r²SCAN predicts that intermetallic TiTaRh<sub>6</sub> (space group P4/mmm, #123) has an imaginary dielectric function ε<sub>2</sub> (interband only) at 3 eV of 41 and an imaginary dielectric function ε<sub>2</sub> (interband only) at 5 eV of 8.2. r²SCAN predicts that SrPd<sub>4</sub>O<sub>8</sub> (strontium palladium oxide) (space group R-3m, #166) has a mean atoms-in-molecules (AIM) charge on Sr of 1.69 e, a mean atoms-in-molecules (AIM) charge on Pd of 1.36 e and a mean atoms-in-molecules (AIM) charge on O of -0.89 e. r²SCAN predicts that SrAu<sub>6</sub>InSb<sub>2</sub> (strontium gold indium antimonide) (space group Cmcm, #63) has a Fermi-level DOS including spin-orbit effects of 0.25 per eV per atom. r2SCAN+U+rVV10 predicts that B1 Cl1 Cr1 F4 (space group C2/m, #12) has a volume per atom of 15 A^3/atom. r2SCAN+rVV10 gives Tl2AgCaCl5 (space group Cmc21) a mean atoms-in-molecules (AIM) charge on Tl of 0.75 e, a mean atoms-in-molecules (AIM) charge on Ag of 0.57 e, a mean atoms-in-molecules (AIM) charge on Ca of 1.60 e and a mean atoms-in-molecules (AIM) charge on Cl of -0.73 e. r²SCAN predicts that intermetallic SrCaCu<sub>4</sub>Al<sub>2</sub> (space group P-6m2, #187) has an imaginary dielectric function ε<sub>2</sub> (interband only) at 0.5 eV of 29, an imaginary dielectric function ε<sub>2</sub> (interband only) at 0.75 eV of 12, an imaginary dielectric function ε<sub>2</sub> (interband only) at 1 eV of 10, an imaginary dielectric function ε<sub>2</sub> (interband only) at 1.25 eV of 16, an imaginary dielectric function ε<sub>2</sub> (interband only) at 1.5 eV of 9.5 and an imaginary dielectric function ε<sub>2</sub> (interband only) at 2 eV of 7.8. r2SCAN+rVV10 gives Rb2SrYbAs2 (space group P-4m2) a m<sub>e</sub>* in the ab plane of 0.50 m₀ and a m<sub>e</sub>*[001] of 0.86 m₀. r2SCAN+rVV10 gives FrAuCl<sub>4</sub> (francium gold chloride) (space group C2/c, #15) an Au 5d electron count per atom (filled states) of 9.0, an occupied Au 5d band centre relative to the VBM of -3.56 eV, a Cl 3p electron count per atom (filled states) of 5.4 and an occupied Cl 3p band centre relative to the VBM of -1.51 eV. r²SCAN predicts that SrAg8In3 (space group R3m) has a R(450 nm) of 68 %, a R(550 nm) of 74 %, a R(633 nm) of 75 % and a R(650 nm) of 74 %. r²SCAN gives intermetallic Mg<sub>7</sub>Zn<sub>2</sub> (space group P-3m1, #164) a principal component of the electric field gradient at the zinc site of 1.19 ×10²¹ V/m², an EFG asymmetry (Zn) of 0.00, a magnitude of C<sub>Q</sub>(Zn) of 3.50 MHz and a highest NQR transition frequency for Zn of 1.05 MHz. r²SCAN gives intermetallic Mg<sub>4</sub>Rh<sub>2</sub>AgAu (space group R-3m, #166) a mean atoms-in-molecules (AIM) charge on Mg of 1.59 e, a mean atoms-in-molecules (AIM) charge on Rh of -1.69 e, a mean atoms-in-molecules (AIM) charge on Ag of -1.21 e and a mean atoms-in-molecules (AIM) charge on Au of -1.78 e. r²SCAN gives intermetallic SrMg<sub>2</sub>Sn<sub>2</sub> (space group I4/mmm, #139) a Fermi-level DOS including spin-orbit effects of 0.26 per eV per atom.